Simulation summary

ClI2Rb3 (P-3m1, no. 164)
functional: r2SCAN+rVV10
E_form: -1.89 eV/atom

CaGe3Ni (I4mm, no. 107)
functional: r²SCAN
E_form: -0.44 eV/atom

CoNiSb (P4/nmm, no. 129)
functional: r²SCAN
E_form: 0.05 eV/atom

C2OSc8 (C2/m, no. 12)
functional: r²SCAN
E_form: -0.85 eV/atom